Simulation summary

HISS run on O vacancy with added N near the interface of monoclinic HfO2(001) on amorphous SiO2, within monoclinic HfO2, 5.9 Å away from interface no. 1 (remark: one site in one model; the same calculation in HSE06 missed its lab check) finished: trap level Et(+4/+3) above EV of monoclinic HfO2 = 1.42 eV, trap level Et(+3/+2) above EV of monoclinic HfO2 = 1.60 eV, trap level Et(+2/+1) above EV of monoclinic HfO2 = 2.09 eV, trap level Et(+1/-1) above EV of monoclinic HfO2 = 2.69 eV